Simulation summary

At the transition-state theory on rev-vdW-DF2//r²SCAN+rVV10 level, the reaction [C6H5N]H* + AlEt3 → [C6H5N]AlEt2* + C2H6 (AlEt3 = triethylaluminium) at a full inhibitor layer of aniline (bound by aniline → C6H6N* + ½ H2; 2.7 per nm²) on clean W(110) (10 Pa gas pressure, 1.48 nm² cell) (remark: not checked against measurements; with estimated vibrations) shows a Arrhenius activation energy of the reaction from the adsorbed state (250 °C) of 1.07 eV, a log10 of the rate constant of the reaction from the adsorbed state in s⁻¹ (250 °C) of 2.7, a log10 of the reverse rate constant in s⁻¹ (250 °C) of -1.1, a Arrhenius activation energy of desorption of the gaseous product (250 °C) of 0.37 eV, a log10 of the rate constant of desorption of the gaseous product in s⁻¹ (250 °C) of 12.2 and a log10 of the reaction probability per collision (250 °C) of -6.5. At the HSE06-D3(BJ)//r²SCAN+rVV10 level, HfCl4 adsorbed on a full inhibitor layer of 1-hexyne (bound by BuCCH + OH* → C6H9* + H2O; 5.0 per nm²) on amorphous HfO2 with 6.7 OH per nm² (1.19 nm² cell) (remark: not checked against measurements; one patch of a glass that a learned potential made) shows a molecular adsorption energy (negative if bound) of -0.52 eV. According to transition-state theory on r²SCAN+rVV10, tricarbonyl(trimethylenemethane)ruthenium adsorbed on a full inhibitor layer of (dimethylamino)dimethyl(octyl)silane (bound by SiMe2(nOct)(NMe2) + H* → SiC10H23* + C2H7N; 2.8 per nm²) on a-SiO$_{2}$ (4.1 OH/nm²) (10 Pa gas pressure, 1.45 nm² cell) (remark: not checked against measurements; one patch of a glass that a learned potential made; the slab has a lower form; with estimated vibrations) has a log10 of the equilibrium fractional coverage by the intact molecule, ignoring reactions (250 °C) of -7.2. At the transition-state theory on rev-vdW-DF2//r²SCAN+rVV10 level, the reaction [C6H5N]H* + WOCl4 → [C6H5N]WOCl3* + HCl at a full inhibitor layer of aniline (bound by aniline → C6H6N* + ½ H2; 4.5 per nm²), less one molecule per cell, on bare TiN(100) (1.78 nm² cell, gas at 10 Pa) (remark: not checked against measurements; an upper limit; with estimated vibrations) shows a log10 of the reaction probability per collision (400 °C) of 0.0. At the r²SCAN+rVV10 level, the reaction Ru(tmm)(CO)3 → C7H5O3Ru* + H* (by C-H scission; Ru(tmm)(CO)3 = tricarbonyl(trimethylenemethane)ruthenium) at a full inhibitor layer of benzoic acid (bound by PhCOOH → C7H5O2* + ½ H2; 1.9 per nm²) on bare Ru(0001) (1.57 nm² cell) (remark: not checked against measurements; the inhibitors move aside, over an unknown barrier) shows a transition-state energy (relative to the separated reactants) of 1.25 eV, a shift of the transition-state energy by the inhibitor (inhibited less uninhibited surface, each at its best site) of 4.89 eV and a reaction energy (from the separated reactants to the adsorbed products) of 0.88 eV.